First-principles data

When monoclinic Nb1 Te8 Ti4 (C2/m) is calculated with r2SCAN+rVV10, the states at Fermi level with spin-orbit coupling is 0.39 per eV per atom.
When tetragonal Ga2 Ir1 Li2 Nb2 Os1 (P-4m2) is calculated with DFT (r2SCAN), the states at Fermi level with spin-orbit coupling is 0.54 per eV per atom.
We ran DFT (r2SCAN) on monoclinic Ce5 N6 Pa1 (C2/m) and found that its states at Fermi level with spin-orbit coupling is 0.71 per eV per atom.
We ran DFT (r2SCAN) on monoclinic Al1 Au3 Ti2 (P2/m) and found that its states at Fermi level with spin-orbit coupling is 0.46 per eV per atom.